DFT results

rhombohedral intermetallic Ti3Nb3Pt2 [R32] by MS0 => formation energy per atom -0.68 eV per atom
trigonal ordered Al0.5Ga0.5N [P-3m1] by DFT (r2SCAN) => hole effective mass (harmonic mean over directions) 0.782 m₀, median ħω of optical transitions 8.851 eV